DFT results

Calculations on tetragonal Fe2B (space group I4/mcm) with r2SCAN+rVV10 yield a calculated band gap of 0.00 eV. As measured, Fe2B (I4/mcm) has a band gap of 0 eV (a metal, no gap).